Simulation summary

* Ag<sub>2</sub>RuSc<sub>3</sub>, film with its surfaces parallel to the (110) planes, film thickness ~9 Å, plane indexed on the ordered lattice: hybrid DFT (HSE06) DOS near E<sub>F</sub> (about ±0.2 eV) 0.619 states/eV per atom
* Ni7GaAs2 in I4/mmm, (100) surface, 7.2 Å film: DFT-LDA (remark: doubtful: the cells may differ in a second way, such as a distortion that only some of them made, so their differences needn't come from the stated change) DOS near E<sub>F</sub> (about ±0.2 eV) 0.918 states/eV per atom
* monoclinic Zr<sub>2</sub>Y<sub>2</sub>N<sub>3</sub>(001) surface in C2/m, 16.6-Å-thick slab: LDA (VWN) DOS near E<sub>F</sub> (about ±0.2 eV) 0.573 states/eV per atom
* monoclinic Mo<sub>6</sub>W<sub>3</sub>Nb<sub>2</sub>(100) surface in C2/m, 14.2-Å-thick slab: DFT-LDA DOS near E<sub>F</sub> (about ±0.2 eV) 0.685 states/eV per atom